formula  case  method  remark  result
additional Br atom in a-Ti<sub>42</sub>Si<sub>8</sub>N<sub>50</sub>  in one cell, at the most stable site, with nearby atoms Ti 2.49, Ti 2.55, Ti 2.71, Ti 2.72, Si 2.75, N 2.78 Å away, without zero-point energy  RPBE on rescaled r2SCAN geometries  not checked against measurements; the glass itself settled at a site, which makes this unsure; a most stable site has a host atom moved to another place, and a lower one may have been missed; a learned potential made the glass  ΔE<sub>sol</sub> per atom from Br<sub>2</sub>(g) at the lowest-energy site -0.30 eV
additional Br atom in a-Ta<sub>36</sub>Si<sub>14</sub>N<sub>50</sub>  in one cell, at the most stable site, with nearby atoms Ta 2.74, N 2.83, Si 2.86, Ta 2.88, N 2.94, Ta 2.95, N 3.00, Ta 3.06, Ta 3.14, Ta 3.46 Å away, without zero-point energy  PBEsol on rescaled r2SCAN geometries  not checked against measurements; a most stable site has a host atom moved to another place, and a lower one may have been missed; a learned potential made the glass  ΔE<sub>sol</sub> per atom from Br<sub>2</sub>(g) at the lowest-energy site -0.52 eV
additional He atom in a-W<sub>2</sub>N  in one cell, at the most stable site, with nearby atoms N 2.17, N 2.31, N 2.31, N 2.42, W 2.69, W 2.87, W 2.93, W 2.96, W 3.02, W 3.05, W 3.06, W 3.11 Å away, without zero-point energy  PBEsol on rescaled r2SCAN geometries  not checked against measurements; a learned potential made the glass  lowest solution energy per atom vs. He gas 0.81 eV
additional O atom in a-TaB<sub>2</sub>  in one cell, at the most stable site, with nearby atoms B 1.43, Ta 2.07, Ta 2.12, Ta 2.31 Å away, without zero-point energy  r2SCAN  not checked against measurements; a learned potential made the glass  dissolution energy per atom from gaseous triplet O<sub>2</sub> at the most stable site -2.52 eV